Simulation summary

Compound, System, Theory, Remark, "Energy of the passivation reaction with O2 and H2 molecules as atom reservoirs, Fermi level at the mid-gap of Si0.5Ge0.5, exothermic < 0 [eV]", "ΔE_r of passivation by H2O releasing 1/2 H2 (ΔE_r < 0 exothermic), E_F = midgap of Si0.5Ge0.5 [eV]"
"a Si dangling bond (backed by one Ge, one O and one Si) with added OH near the interface of SiO2 on Si0.5Ge0.5(001) strained to Si", 0.7 Å into the Si0.5Ge0.5 from interface 2, HISS, "one site in one model; the site was built around H, so may be tight; a lower structure may be missing; not checked against measurements", -4.21, -1.45